{"formula": "near-interface oxygen vacancy at Al2O3/4H-SiC(0001)", "case": "1.8 Å into the amorphous Al2O3 from interface 2, the C face, (000-1), of 4H-SiC against Al2O3, at a site bonded to 3 Al, Fermi level at the VBM of 4H-SiC, against O2 molecules", "xc": "DFT (r2SCAN)", "remark": "one site in one model; not converged with the cell's size; not checked against measurements", "formation energy (charge -2) [eV]": 10.90}